Formula	Symmetry	System	Method	Remark	Result
rutile TiO2	P42/mnm	Ru on Ti's site, net spin 2 μB at charge 0 and 1 μB at charge -1	DD-r2SCAN	depends on the cell's size	transition level above valence band (0/-1) 2.25 eV; transition level below conduction band (0/-1) 1.23 eV
monoclinic As2Se3	#12	Ni interstitial	DFT-HSE06	a lower state may be missing; less sure for a partly filled d or f shell; this method missed its lab check	transition level above valence band (+2/+1) 0.55 eV; transition level below conduction band (+2/+1) 0.47 eV